Calculated properties

## Al16 Rh7 Ti6 (Fm-3m), Mn-on-Ti substitution, substituted fraction x = 1/6
hybrid DFT (HSE06) results
N(E) within ~0.4 eV of EF: 0.261 states/eV per atom

## Cu1 Lu1 O3 (R-3c)
BEEF-vdW results
N(E) within ~0.4 eV of EF: 0.313 states/eV per atom

## Al13 Co4 (Pnnm)
DFT-PBEsol results
N(E) within ~0.4 eV of EF: 0.316 states/eV per atom
polycrystalline shear modulus in the Voigt-Reuss-Hill approximation: 70.04 GPa
modulus of elasticity (Hill average): 177.6 GPa
polycrystalline Poisson's ratio ν (Hill average): 0.268

## C1 N1 Nb1 Zr1 (Pmm2), neutral Nb vacancy (next to 4 C and 2 N), supercell of 32 atoms
DFT-PBEsol results
N(E) within ~0.4 eV of EF: 0.308 states/eV per atom

## Ge3 Sr2 Zn5 (Cmm2), Li-on-Zn substitution (next to 1 Ge and 4 Zn), substituted fraction x = 1/15
DFT-PBEsol results
N(E) within ~0.4 eV of EF: 0.265 states/eV per atom

## r-TiAl2, Hg-on-Al substitution (next to 6 Al and 6 Ti), substituted fraction x = 1/16
mBEEF results
N(E) within ~0.4 eV of EF: 0.429 states/eV per atom

## Au2 Ti1 (I4/mmm), W-on-Au substitution, substituted fraction x = 1/18
DFT-PBEsol results
N(E) within ~0.4 eV of EF: 0.610 states/eV per atom
total magnetization of the cell: 0.000 μB
maximum spin magnetic moment on a single atom: 0.000 μB

## TaWS3Te, Br substituting for Te in a sheet, 1 in 6
DFT-PBEsol results
N(E) within ~0.4 eV of EF: 0.448 states/eV per atom

## P1 S1 U1 (P4/nmm)
vdW-DF-cx+SOC results
N(E) within ~0.4 eV of EF: 1.397 states/eV per atom
maximum spin magnetic moment on a single atom: 1.190 μB
largest orbital moment magnitude on any atom: 1.569 μB
lab value: ordered moment = 1.6 μB (ZrSiS type, for U)

## La5Ag2In (I4/mcm), neutral Ag-on-La antisite (14-fold site), 32-atom cell
hybrid DFT (HSE06) results
N(E) within ~0.4 eV of EF: 0.945 states/eV per atom

## Ir1 O5 Y1 (C2/c), F-on-O substitution (site 1 of 3), substituted fraction x = 1/20
DFT-PBEsol results
N(E) within ~0.4 eV of EF: 0.603 states/eV per atom

## In2Al2N3Sb (Pm), C substituting for N (site 3 of 6), 1 in 12
r2SCAN+D3(BJ) results
N(E) within ~0.4 eV of EF: 0.082 states/eV per atom

## Pt4S2Se3Te3 (P1), neutral S interstitial, 24-atom cell
vdW-DF3-opt2 results
N(E) within ~0.4 eV of EF: 0.305 states/eV per atom

## Cd4 Se5 Sn1 (C2/m), Bi-on-Cd substitution (site 1 of 2), substituted fraction x = 1/12
DFT (r2SCAN) results
N(E) within ~0.4 eV of EF: 0.090 states/eV per atom

## Au3 Co1 Ni2 Sn6 (C2/m), Pd-on-Ni substitution, 25% Pd-doped
DFT-PBEsol results
N(E) within ~0.4 eV of EF: 0.492 states/eV per atom

## Sc1 Se2 Y1 (P4/mmm), P-on-Se substitution (next to 2 Sc and 4 Y), substituted fraction x = 1/16
DFT (r2SCAN) results
N(E) within ~0.4 eV of EF: 0.582 states/eV per atom